First-principles data

compound	symmetry	case	theory	calculated band gap E_g [eV]
K3AlF6	I4/mmm	-	PBEsol	5.65
ordered AgCuAl0.5In0.5GaSe2Te2	C2	+1% isotropic strain within the (100) plane	HSE06	1.18
Ca1 Cu2 O2	I41/amd	-	HSEsol	2.68
Mo2O2ICl7	P1	-1.5% biaxial strain in the (100) plane	HSE06	1.22